{"compound": "CCHCHC(C)CHC adsorbed on Ru(0001)", "method": "rev-vdW-DF2", "remark": "this method missed its lab check", "ΔE_form (ref. CH4(g) and H2(g)) [eV]": 6.51}
{"compound": "F-precovered Mo(110) (10.7 F per nm²) with adsorbed OH", "system": "periodic surface cell of 1.12 square nanometres", "method": "rev-vdW-DF2", "remark": "this method missed its lab check on clean surfaces; the layer has a lower arrangement that the search missed", "ΔE_form (ref. H2O(g) and H2(g)) [eV]": -1.34, "weakening of adsorption relative to the clean surface (positive if weaker) [eV]": 0.08}
{"compound": "cyclo[CCHCHCHCHCH] adsorbed on Si-terminated hexagonal MoSi2(10-11)", "method": "rev-vdW-DF2", "remark": "this method missed its lab check", "ΔE_form (ref. CH4(g) and H2(g)) [eV]": 6.05}
{"compound": "an interstitial O2 molecule in amorphous InGaZnO4 of low density (5.53 g/cm³)", "system": "at a site beside a void where it rests at charge 0 as a triplet O2 molecule, with O bonded to no metal, and O bonded to no metal, Fermi level at the conduction band minimum, against O2 gas", "method": "HSE", "remark": "a learned potential made the glass; not checked against measurements, and a related check on crystals missed; without dispersion; one site in one model", "formation energy in charge state -1 [eV]": -0.59}
{"compound": "Ti(CH3) adsorbed on Al-terminated γ-TiAl(110)", "method": "optB88-vdW//rev-vdW-DF2", "remark": "the same calculation in rev-vdW-DF2 missed its lab check", "formation energy E_f with respect to solid titanium and gaseous CH4 and H2 [eV]": 0.44}
{"compound": "SiFCH3 adsorbed on Ni/Si-terminated NiSi(010) (axes b < a < c)", "method": "rev-vdW-DF2", "remark": "this method missed its lab check", "formation energy referenced to gas-phase CH4, SiH4, HF and H2 [eV]": -1.93}
{"compound": "EtCp adsorbed on Rh(111)", "method": "optB88-vdW//rev-vdW-DF2", "remark": "the same calculation in rev-vdW-DF2 missed its lab check", "ΔE_form (ref. CH4(g) and H2(g)) [eV]": 4.65}
{"compound": "IrCl on the (111) surface of iridium precovered with 7.8 CO species per nm²", "system": "periodic surface cell of 1.03 square nanometres", "method": "r²SCAN+rVV10//rev-vdW-DF2", "remark": "the same calculation in rev-vdW-DF2 missed its lab check on clean surfaces; the layer rearranges into a higher form than its reference, and a lower one may exist", "formation energy E_f with respect to solid iridium and gaseous HCl and H2 [eV]": 0.63, "weakening of adsorption relative to the clean surface (positive if weaker) [eV]": 0.68}